Sr2CaAl (P4mm) by GGA-PBEsol => elastic Debye temperature 211.7 K